First-principles data

We ran r²SCAN+rVV10 on NH3 adsorbed on fluorinated α-Al2O3(0001), with 15.3 bridging F per nm² (coverage 0.73 per nm², intact) (remark: not checked against measurements) and found that its adsorption energy (negative if bound) is -0.19 eV.
When the gas-phase reaction P(nPr)Cl2 → PCl2 + nPr is calculated with a collision-limit estimate on ωB97M(2)//PBE0-D3(BJ) (remark: not checked against measurements), the log10 of an upper bound on the high-pressure rate constant in s⁻¹ (200 °C) is -12.8, the log10 of an upper bound on the high-pressure rate constant in s⁻¹ (300 °C) is -7.1 and the log10 of an upper bound on the high-pressure rate constant in s⁻¹ (400 °C) is -3.1.
When NH adsorbate on the clean (111) surface of iridium (non-dissociative adsorption, θ = 0.98 nm⁻²) is calculated with rev-vdW-DF2, the shortest bond from adsorbate N to surface Ir is 2.01 Å.
We ran rev-vdW-DF2//r²SCAN+rVV10 on TiCl$_{4}$ on NH$_{2}$/H-terminated GaN(10-10), one NH$_{2}$ per top Ga and one H per top N (non-dissociative adsorption, θ = 1.01 nm⁻²) (remark: not checked against measurements) and found that its adsorption energy (negative if bound) is -1.55 eV.